Simulation summary

| formula | symmetry | case | theory | remark | result | experimental value |
|---|---|---|---|---|---|---|
| trimagnesium diphosphide | P-3m1 | (11-20) face, slab thickness = 12.4 Å | LAK | doubtful: it includes the strain energy of another functional's geometry | γ_surf 0.92 J/m^2 | - |
| NiPdSi2 | Pmn21 | - | LDA | - | formation energy per atom -0.56 eV per atom | - |
| Al7InGa2P10 | Pm | - | GFN1-xTB (tight binding) | - | energy of mixing ΔE_mix (reference states: In4GaP5 and Al4GaP5, both in space group R3m) -62.46 meV/atom | - |
| SrHfRu2Ge2 | Pmn21 | (100) surface, 6.6 Å film | PET-OMat-S (machine-learned potential) | - | γ_surf 1.07 J/m^2 | - |
| rhodium(IV) oxide | P42/mnm | (110) face, slab thickness = 12.7 Å | LDA | doubtful: it includes the strain energy of another functional's geometry | γ_surf 1.65 J/m^2 | - |
| ZrTiPTe2 | C2/m | - | optB88-vdW | - | density of states N(E) averaged over approximately E_F ± 0.2 eV 0.451 states/eV per atom | - |
| BiS2 | C2/m | (001) surface, 13.2 Å film | LDA | - | CBM depth below vacuum 4.00 eV | - |
| Sc2YN3 | P-3m1 | (10-10) face, slab thickness = 11.4 Å | GGA-PBE | - | γ_surf 2.83 J/m^2 | - |
| Sb4SeTe5 | P2/m | - | PBE+D3(BJ) | - | volume 30.6 Å3/atom | - |
| alpha-quartz silicon(IV) oxide | P3221 | (0001) face, slab thickness = 7.4 Å | GGA-PBE | - | E_vac − E_VBM 8.42 eV | SiO2 (amorphous): ionisation energy = 9.4 eV |
| AlIn2P2Sb | Imm2 | neutral phosphorus monovacancy (V_P) (next to 2 Al and 2 In), supercell size: 30 atoms, reference: pure elements | r²SCAN | - | energy of formation 3.43 eV | - |
| InSc3N4 | Pm-3m | neutral indium monovacancy (V_In), supercell of 32 atoms | LDA | doubtful | net spin magnetic moment per cell 0.249 Bohr magnetons; largest on-site spin moment 0.015 Bohr magnetons | - |
| MoWS2Se2 | P3m1 | neutral oxygen interstitial (O_i), supercell of 36 atoms | r2SCAN+D3(BJ) | - | maximum atomic displacement in the host lattice 1.652 Å | - |
| rhombohedral elemental bismuth | R-3m | (11-20) face, slab thickness = 11.5 Å | GGA-PBE | doubtful | density of states N(E) averaged over approximately E_F ± 0.2 eV 0.128 states/eV per atom | - |
| ZnK4P2 | R-3m | (11-20) face, slab thickness = 14.1 Å | GGA-PBE | - | E_vac − E_VBM 2.78 eV | - |
| InGaS2 | R3m | sheet, 2 layers | PET-OMAD-S+D3(BJ) (machine-learned potential) | - | cleavage energy 0.48 J/m^2 | - |
| SiGe | Fmmm | - | MS2 | doubtful | density of states N(E) averaged over approximately E_F ± 0.4 eV 0.322 states/eV per atom | - |
| β-trisilicon tetranitride | - | (0001) face, slab thickness = 5.9 Å | GGA-PBE | - | E_vac − E_VBM 6.16 eV | - |
| Hg8SeSTe6 | Amm2 | - | r2SCAN+D3(BJ) | - | energy of mixing ΔE_mix (reference states: Hg4STe3 and Hg4SeTe3, both in space group I-42m) 0.608 meV/atom | - |
| Ag2PAs2Br | Pmn21 | - | GGA-PBE | - | volume 25.9 Å3/atom | - |
| 2H-stannic sulfide | - | nanosheet, layer count 1 | LDA | - | E_vac − E_VBM 6.88 eV | SnS2 (P-3m1): ionisation energy = 6.44 eV (single crystal, 300 K, slight surface contamination, possible band bending, XPS) |
| Cs2Pd2PtSe4 | Fmmm | - | rev-vdW-DF2 | - | m_e* 1.08 m₀ | - |
| SnSi4C5 | I-4m2 | neutral Si-on-C antisite (site 3 of 3), 50-atom cell | HSEsol | - | calculated largest eigenvalue gap in the neighborhood of the Fermi level 1.234 eV; calculated HOMO-LUMO energy gap ΔE_HL 1.234 eV | - |
| VFeN2Cl2 | P-6m2 | - | rev-vdW-DF2 | - | a-axis lattice constant 3.172 Å; length of lattice vector c 10.54 Å | - |
| Cu2MoTi | Pmn21 | (010) face, slab thickness = 9.6 Å | LDA | - | calculated band-gap energy 0.00 eV | - |
| Ni2GeSi | P21/m | (010) face, slab thickness = 6.8 Å | GGA-PBE | - | workfunction 4.68 eV | - |
| SnHfO4 | Cmmm | - | GGA-PBE | - | a-axis lattice constant 6.853 Å; b-axis lattice constant 6.903 Å; length of lattice vector c 3.226 Å; density ρ 7.861 g/cm^3; mean NN distance 2.093 Å; minimum interatomic distance 2.090 Å | - |
| Hg3O2Cl2 | P21/c | (001) surface, 16.0 Å film | GGA-PBE | doubtful: the cells may differ in a second way, such as a distortion that only some of them made, so their differences needn't come from the stated change | mean NN distance 2.156 Å; extent of the slab's atomic coordinates along the surface normal 21.45 Å; minimum interatomic distance 2.000 Å | - |
| ZnCdSe2 | R3m | indium dopant on a cadmium site (In_Cd), substituted fraction x = 1/7 | SevenNet-l3i5 (machine-learned potential) | - | substitution energy -0.02 eV | - |
| CuZnSe2 | R3m | (11-20) surface, 5.8 Å film | GGA-PBEsol | - | density of states N(E) averaged over approximately E_F ± 0.2 eV 0.890 states/eV per atom | - |
| Zn2SSe | R3m | neutral zinc monovacancy (V_Zn) (next to 4 S), supercell of 32 atoms | r²SCAN | doubtful: the moment doesn't fit the electron count, so bands are partly filled on this k-mesh | net spin magnetic moment per cell 1.483 Bohr magnetons; largest on-site spin moment 0.182 Bohr magnetons | - |
| HfSc2SrGe2 | I4mm | (100) face, slab thickness = 6.3 Å | GGA-PBE | - | density of states N(E) averaged over approximately E_F ± 0.2 eV 1.186 states/eV per atom | - |